DFT results

| Compound | Symmetry | Method | Heat of formation [eV/atom] |
|---|---|---|---|
| VMo2C2 | Cmcm, #63 | r²SCAN | -0.2 |
| LaTa4O12 | Im-3m, #229 | r²SCAN | -3.1 |
| Cs4Li3CuSe2S2 | P-4m2, #115 | rev-vdW-DF2 | -1.1 |
| Sr2NdCu2O7 | I4/mmm | r²SCAN | -2.1 |
| ZrPdAs | Pmmn, #59 | r²SCAN | -1.0 |
| La3Cr2N6 | I4/mmm, #139 | r²SCAN | -1.2 |
| CoOs3Si4 | Im-3m | r²SCAN | -0.3 |
| CuBS2 | P41212, #92 | r²SCAN | -0.3 |
| LiAg16Hg6RuSi8O32 | P1, #1 | r²SCAN | -1.3 |
| NaCd26Se26At | F-43m, #216 | HSE | -0.8 |
| Ni3Co2O6 | C2/m, #12 | r²SCAN+U | -1.2 |
| BiNbO5 | P-1, #2 | r²SCAN | -1.8 |